Calculated properties

compound & case & method & remark & perpendicular height of fluorine measured from the outermost atoms of the clean surface [angstrom] & minimum F–Si interatomic distance [angstrom] & minimum F–Co interatomic distance [angstrom] & distance d_F–F to the nearest neighbouring F of the overlayer [angstrom] & q$_{Bader}$(F) [e] \\
\hline
Co/Si-terminated CoSi(100) with F in a subsurface interstitial position & the most weakly bound atom of an adsorbed layer of 5.1 F atoms/nm² (4 per cell), with the others left on the surface, most stable site 2.15 to 4.3 Å deep & rev-vdW-DF2 & metastable, as a structure with a displaced host atom lies lower & -3.53 & 1.76 & 1.93 & 5.98 & -0.89 \\